First-principles data

[LAK on r²SCAN geometries] silicon-doped c-BN (F-43m) (Si on 3.12% of N sites, 2.7×10²¹ Si atoms per cm³), periodic doping, neutral charge state, lattice vectors held at pristine r2SCAN values, 3m symmetry at the dopant, SOC off (remark: not checked against measurements; another form is close in energy, and other methods may prefer it): computed ε̄_p(maj) − EV of the in-gap Si p level, majority spin = 1.80 eV, computed lower band edge of the majority-spin Si p defect band within the gap, above EV = 1.20 eV, computed E_top(Si p, majority spin, in gap) − E_VBM = 2.05 eV, occupation of the majority-spin Si-p level between the VBM and CBM = 100 %, share on Si of the majority-spin Si p level in the gap = 26 %